rhombohedral CoBO3 (space group R-3c, #167); r2SCAN; shear elastic modulus: 162 GPa; E: 397 GPa
trigonal MgBeBN (space group P-3m1, #164); r2SCAN; mass per unit volume: 2.89 g/cm3; formation energy with respect to competing phases: 27 meV atom⁻¹; E_coh: 4.92 eV/atom; N(E_F): 0.08 per eV per atom
3R-copper indium oxide; r2SCAN+U; mass per unit volume: 6.37 g/cm3; formation energy with respect to competing phases: 10 meV atom⁻¹
tetragonal ReGaGe (space group P4/nmm, #129); r2SCAN+rVV10; shear elastic modulus: 157 GPa; E: 377 GPa
Ca2Pt3In (space group R-3m), (01-12) surface; PBEsol; E_vac − E_F: 3.51 eV
orthorhombic MnGeO4 (space group Cmmm, #65); r2SCAN, quasi-harmonic to first order; mean linear thermal expansion coefficient at 300 K from r2SCAN: 5.3 ×10⁻⁶ K⁻¹; mean linear CTE (300–1000 K, r2SCAN): 7.0 ×10⁻⁶ K⁻¹; mode-averaged Grüneisen parameter at 300 K calculated with the r²SCAN functional: 1.27; thermal pressure coefficient αK_T at 300 K calculated with r²SCAN: 3.85 MPa/K
tetragonal CaLaHOCl2 (space group P4/nmm, #129); HSE06; theoretical min. direct gap: 5.08 eV
tetragonal CaZn9Si2 (space group I41/amd, #141); PBEsol; ω_log: 8.1 meV; intrinsic London penetration depth: 64 nm; ξ_0 (clean limit): 151 nm; Fermi-surface variation of the superconducting energy gap Δ: 34 %; λ × mean-squared phonon energy: 169 meV²
Na3HTe (space group Pm-3m), temperature: 900, bands: hse06, carriers: holes, doping: 19; strained cells' levels (r2SCAN, without spin-orbit coupling); valence-band deformation potential: 2.6 eV
rhombohedral NiPdO3 (space group R-3, #148); r2SCAN+U; average volume per atom: 10.3 Å³ per atom
orthorhombic KVTeO6 (space group Ima2, #46); r2SCAN+U; shear elastic modulus: 38.6 GPa; E: 98.6 GPa
tetragonal LaRu2Ga2B (space group P4/mmm, #123); PBEsol; ΔH_f: -0.62 eV/atom
rhombohedral CaLa2Si2S2 (space group R-3m, #166); r2SCAN; shear elastic modulus: 39 GPa; E: 100 GPa
TiW5Re2 (space group R-3m); r2SCAN; ΔH_f: -0.16 eV/atom
tetragonal MgInAlS4 (space group I-4, #82); G₀W₀@r2SCAN (with r2SCAN's spin-orbit coupling added); theoretical direct QP gap (G₀W₀+SOC): 4.46 eV; theoretical energy of the minimum direct gap above E_g in G₀W₀ with SO coupling: 0.11 eV
tetragonal MnCuSn4 (space group P4/mcc, #124); r2SCAN; theoretical band-gap energy: 0.00 eV